First-principles data

PBEsol on HSE06 geometries gives Mo substituting for In in bixbyite indium oxide (defect charge +2, S = 1/2, In position (6 × O, d_avg = 2.19 Å), ~C2 point symmetry) a combined contribution of all indium atoms to the net spin magnetisation of 0.11 electrons, a combined contribution of all molybdenum atoms to the net spin magnetisation of 0.63 electrons and a combined contribution of all oxygen atoms to the net spin magnetisation of 0.26 electrons.